DFT results

Compound  Case  Method  Remark  Result
amorphous Ga-Zn oxide (Ga:Zn = 1:2)  Zn atom (neighbours O at 1.94, 1.95, 1.98 and 2.17 Å; nearest metal Ga at 3.01 Å; 5.29 Å from the defect) at an O vacancy holding one H (charge 0; as H on metal; the missing O was bonded to 2 Ga and 1 Zn; nearest metals Zn at 1.9 Å, Ga at 2.0 Å, Ga at 2.0 Å, Zn at 2.5 Å and Ga at 3.3 Å)  HSE06 on r2SCAN geometries  a learned potential made the glass; it may ionize in a larger cell; this form is never the stable one in HSE06  s-like net spin within the atom's PAW radius 0.006 electrons; p-projected spin density integrated over the atomic PAW sphere 0.003 electrons; net spin of d character in the atom's projector augmented-wave sphere 0.002 electrons
amorphous Si3N4 with 4.3 NH2 and 4.3 NH per nm²  reaction N-[C3H7Cl2Si]* + MoO2Cl2 → N-MoOCl2(O[C3H7Cl2Si])* at a full inhibitor layer of trichloro(propyl)silane (bound by Si(nPr)Cl3 + H* → SiC3H7Cl2* + HCl; 2.6 per nm²), 1.16 nm² cell  r2SCAN+rVV10  one patch of a glass that a learned potential made; the slab has a lower form  length of the reacting Si–O bond in the transition-state structure 1.68 Å; length of the reacting Mo–N bond in the transition-state structure 2.14 Å; length of the reacting Si–N bond in the transition-state structure 2.30 Å
aqueous [Si(C6H5O3)(OH)4]⁻ ion  trigonal bipyramidal, singlet, ligand bound by 1 phenolic O; ligand, in any protonation state: maltolate  B3LYP-D4/C-PCM with no outer waters  -  bond length from Si to the ligand's phenolic O 1.832 Å; shortest Si–O(hydroxide) distance 1.680 Å; d_max(Si–OH) 1.768 Å
an O vacancy with added NH near the interface of amorphous Al2O3 on amorphous InGaZnO4  5.1 Å into the amorphous Al2O3 from interface 1  DFT-r2SCAN  one site in one model; shallow levels aren't counted  stable charge state at the VBM of amorphous InGaZnO4 2 e; defect charge state with the Fermi level at the conduction band edge of amorphous InGaZnO4 0.00 e
tetragonal P42/nmc ZrO2 co-doped with Ta on 12.5% of cation sites and N on 6.25% of anion sites  relaxed lattice parameters and positions (zero stress), one Zr28Ta4O60N4 SQS, no configurational averaging  DFT (LDA)  not checked against measurements  short lattice constant of the pseudocubic cell 5.024 Å; median of the three pseudocubic lattice parameters 5.028 Å; largest of the three pseudocubic cell lengths 5.130 Å
gas-phase dissociative electron attachment e⁻ + Ti(OtBu)2 → Ti(OtBu)⁻ + OtBu  -  PBE0-D3(BJ)//ωB97X-D3(BJ)  not checked against measurements  thermodynamic threshold (T = 0 K) 4.27 eV
wurtzite AlN with Sr on 4.17% of the cation sites and Ge on 4.17% of the cation sites  stress-free, one quasi-random Al44Sr2Ge2N48 cell, single domain  DFT (LDA)  the same calculation in r2SCAN+rVV10 missed its lab check  d33 6.3 pm/V; d31 -2.6 pm/V; d15 -4.0 pm/V; clamped-film piezoelectric coefficient d33,f along c 4.66 pm/V
a-Al2O3 (7.2 OH/nm²)  reaction O-H* + Mo(NtBu)2(NMe2)2 → O-Mo(NtBu)2(NMe2)* + HNMe2 (Mo(NtBu)2(NMe2)2 = bis(tert-butylimido)bis(dimethylamido)molybdenum) at a full inhibitor layer of acetylacetone (enol) (bound by Hacac + OH* → C5H7O2* + H2O; 3.6 per nm²), 1.11 nm² of surface per supercell  rev-vdW-DF2//r2SCAN+rVV10  not checked against measurements; a surface atom is drawn up, over an unknown barrier; an unconfirmed saddle; crowded by its periodic images; one patch of a glass that a learned potential made; the slab has a lower form  activation energy E_a referenced to the adsorbed state 1.68 eV
Mg-Sn co-doped wurtzite AlN with 12.5% Mg and 12.5% Sn on the cation sites  zero pressure, single Al36Mg6Sn6N48 SQS realization, uniform (no nucleation or domain walls) switching through the layered hexagonal structure  DFT (LDA)  the same calculation in r2SCAN+rVV10 missed its lab check; real films switch at far lower fields  intrinsic coercive field for forward switching, from the steepest slope of the energy path 23.4 MV/cm; E_c,int from the path's maximum slope, backward direction 22.8 MV/cm
AlN(10-10) with coadsorbed NH2 and H, one on each first-layer Al and N atom, respectively  Al atom (in C4H10AlO; bonded to O and C, and to 2 N of the surface) of the adsorbed product of the step N-H* + AlMe2(OiPr) → N-AlMe(OiPr)* + CH4, areal coverage of 1.08 per square nanometer  r2SCAN ΔSCF on r2SCAN+rVV10 geometries  not checked against measurements; the product may have lower forms  ΔE_b(Al 2p3/2) relative to the Al site with bonds to O and 2 C in an isolated Me2Al(OiPr) molecule -1.86 eV; initial-state part of the Al 2p3/2 shift (relative to Al bonded to O and 2 C in gaseous AlMe2(OiPr)) -0.45 eV; final-state (screening) part of the Al 2p3/2 shift (relative to Al bonded to O and 2 C in gaseous AlMe2(OiPr)) -1.41 eV
clean Co(0001) surface  C atom (in C5O5W; bonded to O and W, and to 3 Co of the surface) of reacted W(CO)6 (split into C5O5W (on Co) and CO (on Co)), areal coverage of 1.19 per square nanometer  RPBE ΔSCF on r2SCAN+rVV10 geometries  its lab check passed, but had no case like this; other products may be lower  C 1s BE (vs. E_F, one-point calibration to experiment) 285.21 eV
IL-type (ilmenite) NdInO3  no external stress  HSE06 on r2SCAN+rVV10 geometries  not checked against measurements; the ilmenite-type cell's phonons weren't tested  total energy with respect to the perovskite phase 331.4 meV per formula unit
gas-phase dissociative electron attachment e⁻ + SiMeF3 → SiF3⁻ + CH3  -  r2SCAN-D4//ωB97X-D3(BJ)  not checked against measurements  thermodynamic threshold (T = 0 K) 1.89 eV
gas-phase reaction GaMe2(iPr) → GaMe2 + iPr  -  a collision-limit estimate on CCSD(T)//PBE0-D3(BJ)  not checked against measurements  upper-bound log10 k(p→∞) at 200 °C, with k in s⁻¹ -12.4; upper-bound log10 k(p→∞) at 300 °C, with k in s⁻¹ -7.0; upper-bound log10 k(p→∞) at 400 °C, with k in s⁻¹ -3.1
gas-phase reaction Mg(iPr-amd)2 + NH3 → Mg(NH2)(iPr-amd) + HiPr-amd  iPr-amd: N,N'-diisopropylacetamidinato  ωB97M-V//PBE0-D3(BJ)  not checked against measurements; the saddle lies below the separated products; the reactants first form a complex; the barrier from the reactants' complex may be much higher  enthalpy of activation at 298 K (one step, relative to separated reactants) -9.4 kJ/mol; one-step free-energy barrier at T = 298 K and p = 1 bar, measured from the isolated reactants 41 kJ/mol; one-step free-energy barrier at T = 500 K and p = 1 bar, measured from the isolated reactants 75 kJ/mol; one-step free-energy barrier at T = 700 K and p = 1 bar, measured from the isolated reactants 108 kJ/mol
CuAu-I GaAlAs2  point defect P(i), alloy with an ordered atomic arrangement  DFT-HSE06  a lower state may be missing; a further charge may be stable; this method missed its lab check  highest stable charge state 1 e; lowest stable charge state -1 e